CrSi2-type VGe$_{2}$ by r2SCAN meta-GGA => density 7.52 g cm⁻³, ΔE vs. competing phases 95 meV/atom, cohesive energy per atom 4.27 eV atom⁻¹, electronic DOS g(E$_{F}$) 0.38 per eV per atom
NbErN$_{2}$ [R$\bar{3}$m, No. 166] by r2SCAN meta-GGA => modulus of rigidity (G) 156 GPa, Young's modulus E 389 GPa
K$_{2}$TeO$_{3}$ [P$\bar{3}$, No. 147], (0001) face by r2SCAN meta-GGA => valence band maximum below the vacuum level 4.23 eV
Ca3MgTe4 [Cmmm] by an optimally tuned hybrid (PBE-based, with a spin-orbit correction) => calculated E$_{g}$^dir − E$_{g}$ (optimally tuned hybrid) 0.21 eV
InSbTe$_{4}$ [Cmc2$_{1}$, No. 36] by r²SCAN+rVV10 => heat of formation -0.12 eV atom⁻¹
NbSiO$_{4}$ [I4$_{1}$/amd, No. 141], neutral Si-site vacancy, Si-rich regime by r2SCAN meta-GGA => formation energy 2.57 eV
Pd$_{13}$Mo$_{3}$ [Amm2, No. 38] by r2SCAN meta-GGA => average volume per atom 14.9 Å3/atom
UPbO$_{4}$ [Pbcm, No. 57] by an optimally tuned hybrid (PBE-based, with a spin-orbit correction) => calculated E$_{g}$^dir − E$_{g}$ (optimally tuned hybrid) 0.05 eV
Zn2InSbO6 [R3] by the study of doping limits (r²SCAN, against HSE06's band edges) => n-type Fermi-level limit below E$_{C}$ -0.32 eV, E$_{F}$ − E$_{V}$ at the p-type doping limit 1.98 eV, min(n-type doping limit below CBM, p-type doping limit above VBM) -0.32 eV
Pd2PbBi [Cmc21], (001) surface by RPA, on RPBE's structures => RPA adsorption energy of CO -0.52 eV
W$_{3}$Ta$_{5}$ [Pmmm, No. 47], NM calculation by r2SCAN meta-GGA => heat of formation -0.07 eV atom⁻¹
Zr$_{4}$SrBa$_{3}$O$_{12}$ [I4/mmm, No. 139], (100) face by r²SCAN+rVV10 (remark: from the mean of two faces 1.5 eV apart) => CBM depth below vacuum (semi-local functional) 1.12 eV, ionisation potential from a semi-local functional 4.86 eV